Computed values

ordered Hf₀.₅Ti₀.₅B₂ in I-4m2, #119 by DFT (PBEsol) => modulus of rigidity (Hill average) 257.2 GPa, isotropic Young's modulus in the Voigt–Reuss–Hill (VRH) scheme 582.8 GPa, C11 536.6 GPa, C12 134.0 GPa, C13 97.16 GPa, C33 655.8 GPa